wurtzite AlN with Cr replacing Al at the 180° domain wall on (21$\bar{3}$0), an IDB* with a kink every 2½ cells, whose step moves those kinks, charge 0, one defect per 82 Å² of wall | PBEsol on r²SCAN+rVV10 geometries (remark: not checked against measurements) | barrier to the wall stepping through the defect in the more favorable direction 0.787 eV | barrier to the wall stepping through the defect in the less favourable direction 0.798 eV | E$_{a}$ for domain-wall motion past the defect (overall, easy direction) 1.169 eV | maximum cumulative energy rise as the domain wall passes the defect, harder direction 1.194 eV | pristine-wall migration barrier for the same area of wall 0.940 eV
amorphous In-Ga-Zn oxide (In:Ga:Zn = 1:1:4), O atom (bonded to 2 In and 2 Zn; 3.52 Å from the defect) at interstitial H (charge -1; as a hydroxyl; nearest metals Zn at 2.2 Å, Zn at 2.7 Å, In at 2.7 Å, Zn at 2.7 Å and Zn at 2.8 Å) | r2SCAN (remark: such values missed their lab check; a learned potential made the glass; it may ionize in a larger cell; metals trap two of the electrons, and in HSE06 such forms are almost never as stable as charge +1) | ¹⁷O quadrupolar coupling constant C_Q -3.02 MHz | EFG asymmetry parameter η 0.73
cubic diamond (C), silicon–hydrogen complex (Si$_{\mathrm{C}}$–H$_{\mathrm{i}}$), charge -1, C3v symmetry, local vibrational mode: the highest of 2, mainly a stretch of Si-H | RPBE at r²SCAN's lattice | wave number within the harmonic approximation 2682 cm⁻¹
alpha-Al2O3 (space group R-3c), Ba on Al's site | DD-RSH-CAM (remark: a lower state may be missing; this method missed its lab check on levels) | 300 K emission peak width (FWHM) for capture of a CBM electron by the 0 charge state 0.87 eV